Calculated properties

According to DFT (r2SCAN), orthorhombic MnZrSi [Pnma, no. 62] has a phonon band center of 234 cm⁻¹, an equivalent Debye temperature for the first phonon frequency moment of 449 K, a max. phononic bandgap width of 58 cm⁻¹, an energy of zero-point lattice vibrations of 43.6 meV/atom and a constant-volume specific heat capacity at 298 K of 0.382 kJ/(kg K).